Nb2Mo2S3Se5 [Cm]
functional: rVV10
volume: 21 Å³ per atom

ordered CrTa0.5Nb0.5C2 [#166]
functional: PBEsol
volume: 10 Å³ per atom

PdIn2 [Fddd]
functional: PBEsol
volume: 20 Å³ per atom

ordered ScGa0.5Al0.5As2 [#38]
functional: PBEsol
volume: 25 Å³ per atom

As6Ba3Ir3NiRu2 [#22]
functional: PBEsol
volume: 21 Å³ per atom

Cu5Ni6Ta [#10]
functional: PBEsol
volume: 11 Å³ per atom

BrCl2Cs3 [#164]
functional: r2SCAN
volume: 45 Å³ per atom

ordered Mg0.25Cd0.5Zn0.25Te0.25S0.75 [#8]
functional: HSE06
volume: 26 Å³ per atom

Ag4CuLi [#38]
functional: HISS
volume: 17 Å³ per atom

ordered Na0.5Li0.5TaS2 [#164]
functional: r2SCAN
volume: 17 Å³ per atom

Mg6S5Se [#6]
functional: HSE06
volume: 23 Å³ per atom

AuCuIn4 [#97]
functional: HSE06
volume: 21 Å³ per atom

GeIn2Te6 [#15]
functional: PBEsol
volume: 38 Å³ per atom

In2PSb [Amm2]
functional: PBEsol
volume: 24 Å³ per atom

FePdRhZn [#216]
functional: PBEsol
volume: 13 Å³ per atom

CaO4SnSr [#63]
functional: rigid-ion Morse (force field)
volume: 14 Å³ per atom